Simulation summary

compound & case & functional & remark & free-surface segregation energy, solute on the TiN fracture surface, referenced to a substitutional site in bulk iridium (negative if bound) [eV] \\
\hline
tantalum at the coincidence-lattice interface of iridium (111) with the nitrogen-terminated (111) face of TiN & one solute per 1.02 nm² of interface, lattice-matched at 16:13 surface cells with a 13.9° twist, mismatch strain of 0.8% and 0.8% taken up by TiN & r²SCAN & not checked against measurements; an idealized interface, with no sites tried inside the TiN & 0.46 \\